| compound | method | length of the breaking Ru-C bond in the transition state [angstrom] | imaginary frequency of the transition state (magnitude, rigid slab) [cm⁻¹] | Bader charge on the adsorbate in the transition state (net) [e] | change in forward activation energy on including zero-point energy [eV] |
|---|---|---|---|---|---|
| the reaction Ru(CH2CHCHCH2)* → Ru* + CH2CHCHCH2* on Ru(10-11) | rev-vdW-DF2 | 2.24 | 192 | -0.40 | -0.06 |